First-principles data

When Magnéli phase tetravanadium heptoxide (ion: H, by: interstitial, directions: 3) is calculated with a search for hops corrected in HSE06 (with a learned potential, which alone relaxed some or all structures), the HSE06 3D percolation barrier for interstitial H migration is 1.444 eV.
We ran a search for hops corrected in HSE06 (with a learned potential, which alone relaxed some or all structures) on ilmenite-type ZnGeO3 (space group R-3) and found that its HSE06 3D percolation barrier for interstitial H migration is 0.837 eV.
When scheelite-type neodymium orthoarsenate is calculated with a search for hops corrected in HSE06 (with a learned potential, which alone relaxed some or all structures), the HSE06 3D percolation barrier for interstitial H migration is 0.49 eV.
We ran a search for hops corrected in HSE06 (with a learned potential, which alone relaxed some or all structures) on zircon gadolinium orthovanadate (ion: H, by: interstitial, directions: 3) and found that its HSE06 3D percolation barrier for interstitial H migration is 0.559 eV.
We ran a search for hops corrected in HSE06 (with a learned potential, which alone relaxed some or all structures) on SnVO₄ (space group P-1, triclinic) (ion: H, by: interstitial, directions: 3) and found that its HSE06 3D percolation barrier for interstitial H migration is 1.518 eV.